DFT results

Within HSE06 on r²SCAN geometries, a Ga atom (with a share of the trapped electrons; neighbours O at 1.91, 1.92 and 1.95 Å; nearest metal Ga at 2.54 Å; 4.11 Å from the defect) at an O vacancy holding one H (charge -1; as H on metal; the missing O was bonded to 1 In, 1 Ga and 2 Zn; nearest metals Ga at 1.9 Å, In at 2.2 Å, Zn at 2.2 Å, Zn at 2.7 Å and Zn at 3.6 Å) in InGaZnO4 (amorphous, quench rate = 270 K/ps) (remark: such values missed their lab check; a learned potential made the glass; it may ionize in a larger cell; metals trap two of the electrons, and in HSE06 such forms are almost never as stable as charge +1) is found to have a ⁷¹Ga quadrupolar coupling constant C_Q of -25.0 MHz and an EFG asymmetry parameter η of 0.24.